First-principles data

Q: What does r²SCAN+rVV10 give for Cd₃Te₂Se (010) (Cc, No. 9) (Cd₂TeSe termination above Cd)?
A: The surface energy σ is 0.41 J/m^2.

Q: What does r²SCAN give for Ti₇ZrN₈ (100) (Fm3̄m, No. 225) (ZrTi₃N₄ termination above Ti₄N₄)?
A: The workfunction is 2.45 eV.

Task: estimate the r²SCAN+rVV10 result for CuLaTeSe (112) (P2₁/c, No. 14) (La₂CuTeSe termination above Se, from the bulk band edges).
Answer: ionization potential (IP) 4.33 eV

Q: What does r²SCAN+rVV10 with HSE06 band edges give for a missing oxygen atom in C₇H₇NO₆Sr (P1̄, No. 2) (site 2i at 0.35 0.85 0.47, in equilibrium with the phases into which the crystal would decompose)?
A: The defect formation enthalpy with the Fermi energy at midgap is 1.07 eV.

Task: estimate the HSE06 result for the complex formed by yttrium substituting for hafnium and yttrium substituting for hafnium in ferroelectric orthorhombic HfO₂.
Answer: metastable acceptor ionization energy (0/-1) 0.88 eV, metastable (0/-1) level's depth below the conduction band minimum 5.21 eV, metastable (-1/-2) level relative to the valence band maximum 0.74 eV and metastable (-1/-2) level's depth below the conduction band minimum 5.35 eV

Task: estimate the r²SCAN result for the (0001) surface of InAl11O17 (P63/mmc) (ending in half a plane of InO over Al, from the bulk band edges).
Answer: ionization potential (IP) 5.86 eV

Task: estimate the DD-RSH-CAM result for calcium substituting for molybdenum in 2H-MoS₂ (remark: further charges may be stable).
Answer: acceptor ionization energy (0/-1) 0.21 eV, (0/-1) level's depth below the conduction band minimum 1.27 eV, (-1/-2) level relative to the valence band maximum 0.80 eV and (-1/-2) level's depth below the conduction band minimum 0.67 eV

Q: What does HSE06 give for trirutile CoSb₂O₆ (001) (CoO₂ termination above SbO₂, from the bulk band edges)?
A: The electron affinity (EA) is 4.95 eV.

Q: What does r²SCAN with HSE06 band edges give for antimony on the sulfur site in RhSbS₃ (Pnma, No. 62) (site 4c at 0.5 0.25 0.6)?
A: The number of singly occupied orbitals in the 0 charge state is 1 and the number of singly occupied orbitals in the -1 charge state is 0.00.

Task: estimate the r²SCAN+rVV10 result for a configurationally random alloy of Cr₀.₂₅Pb₀.₇₅S (Fm3̄m, No. 225).
Answer: V/N 24.1 Å³ per atom

Q: What does r²SCAN with HSE06 band edges give for silicon substituting for gallium in GaY₃S₆ (Cmc2₁, No. 36) (in the growth that favours it most)?
A: The ΔEf(q = +1) with the Fermi energy at the VBM is -1.60 eV and the ΔEf(q = -1) with the Fermi energy at the VBM is 3.82 eV.

Task: estimate the HSE06 result for hydrogen in an interstitial position in devitrite (Ca₃Na₂Si₆O₁₆).
Answer: (+1/-1) level relative to the valence band maximum 3.91 eV and (+1/-1) level's depth below the conduction band minimum 2.18 eV

Task: estimate the r²SCAN+rVV10 with HSE06 band edges result for chlorine substituting for oxygen in C₁₈H₁₅CrNO₃ (P1̄, No. 2) (site 2i at 0.41 0.1 0.03).
Answer: number of singly occupied orbitals in the +1 charge state 0.00, number of singly occupied orbitals in the 0 charge state 1 and number of singly occupied orbitals in the -1 charge state 0.00

Task: estimate the r²SCAN+rVV10 result for GaIn₃Sb₄ (110) (I4̄2m, No. 121) (InGaSb₂ termination above Sb, from the bulk band edges).
Answer: ionization potential (IP) 4.72 eV

Q: What does r²SCAN with HSE06 band edges give for Tb on Ge's site in alpha-PbO2-type GeO2 (Pbcn) (remark: further charges may be stable; 4f levels left out)?
A: The acceptor ionization energy (0/-1) is 1.32 eV and the (0/-1) level's depth below the conduction band minimum is 2.66 eV.

Task: estimate the r²SCAN+rVV10 result for Bi₂Ba₃Se₆ (001) (C2/m, No. 12) (Se termination above Ba, from the bulk band edges).
Answer: electron affinity (EA) 4.06 eV

Q: What does r²SCAN with HSE06 band edges give for niobium on the dysprosium site in tetragonal NbDyO₄ (in the growth that favours it most) (remark: further charges may be stable)?
A: The ΔEf(q = +2) with the Fermi energy at the VBM is -6.15 eV, the ΔEf(q = +1) with the Fermi energy at the VBM is -2.71 eV and the ΔEf(q = 0) with the Fermi energy at the VBM is 1.35 eV.

Q: What does r²SCAN+rVV10 with HSE06 band edges give for a missing sulfur atom in CdHg₂S₃ (Cc, No. 9) (site 4a at 0.37 0.42 0.12) (remark: further charges may be stable)?
A: The (+2/0) level relative to the valence band maximum is 0.74 eV and the (+2/0) level's depth below the conduction band minimum is 0.21 eV.

Task: estimate the HSE06 result for the (110) surface of Mg3Sn2O7 (Cmc21) (ending in O over Mg and O, from the bulk band edges).
Answer: electron affinity (EA) 3.62 eV

Q: What does HSE06 give for a missing calcium atom in Bi₂Ca₂Se₅ (P3̄m1, No. 164)?
A: The acceptor ionization energy (0/-1) is 0.01 eV, the (0/-1) level's depth below the conduction band minimum is 1.43 eV, the (-1/-2) level relative to the valence band maximum is 0.05 eV and the (-1/-2) level's depth below the conduction band minimum is 1.39 eV.

Task: estimate the HSE06 result for BiSiSe₃ (0001) (R3̄, No. 148) (3 Se termination above Si, from the bulk band edges).
Answer: electron affinity (EA) 4.27 eV

Q: What does r²SCAN+rVV10 with HSE06 band edges give for a missing zinc atom in ZnTmCsSe₃ (Cmcm, No. 63) (remark: further charges may be stable)?
A: The number of singly occupied orbitals in the +2 charge state is 0.00, the number of singly occupied orbitals in the 0 charge state is 0.00, the number of singly occupied orbitals in the -1 charge state is 1 and the number of singly occupied orbitals in the -2 charge state is 0.00.

Task: estimate the r²SCAN result for TaBi₃O₇ (001) (C222₁, No. 20) (O termination above O and BiTa, from the bulk band edges).
Answer: electron affinity (EA) 3.12 eV

Q: What does HSE06 give for chlorine substituting for carbon in 4H-SiC?
A: The acceptor ionization energy (0/-1) is 2.81 eV and the (0/-1) level's depth below the conduction band minimum is 0.33 eV.